{"compound": "WMo2S2Se2Te2", "space_group": "P3m1", "system": "-3% (0001) biaxial strain", "method": "PBE0", "computed Eg [eV]": 0.73}